{"formula": "Ag5TeSe2", "sg": "I4/mmm", "xc": "r2SCAN+rVV10", "ε″ (interband, 0.5 eV)": 11, "ε″ (interband, 0.75 eV)": 5.2, "ε″ (interband, 1 eV)": 4.2, "ε″ (interband, 1.25 eV)": 7.7, "ε″ (interband, 1.5 eV)": 11, "ε″ (interband, 2 eV)": 9.5}